Calculated properties

Calculations on a native nitrogen interstitial in zincblende boron nitride (charge 0, spin 1/2, about D2 symmetry, nucleus: B with 4 N at 1.53 to 1.57 Å, 3.58 Å from the atom with the most spin, mean of 4 alike) with PBEsol on HSE06 geometries yield an isotropic component of the boron-11 hyperfine interaction of 7.39 MHz, a ¹¹B anisotropic hyperfine constant b (A∥ = a + 2b) of 1.22 MHz, a boron-11 quadrupole coupling constant (QCC) of 0.19 MHz and a spin-up minus spin-down electron count in the atom's Voronoi cell of 0.009 electrons.